Simulation summary

titanium silicide TiSi (space group Pnma), free-standing [001] nanowire (d = 0.82 nm), 18 atoms per unit cell, composition Ti9Si9, T = 300 K, transport along the wire axis | PBEsol on rescaled r2SCAN geometries (remark: not checked against measurements; very sensitive to the Fermi level) | electrical conductivity normalized to the bulk value for the same constant relaxation time 0.550